[r²SCAN] cobalt silicide CoSi2 (#225), decohesion at a (111) layer of indium atoms substituting for silicon, fluorite lattice, In sheet at 2.05 per nm² = 1 per 4 2D primitive cells, neutral cell, interplanar spacing at the cut 1.53 Å, Si termination on both cleaved faces (remark: not checked against measurements): E_seg per In atom (bulk → relaxed cleavage surface, negative values weaken cohesion) = -1.71 eV, relative shift of the relaxed separation work from the pure-crystal value = -16.7 %, relaxed cleavage energy (sum over both faces) = 2.80 J/m²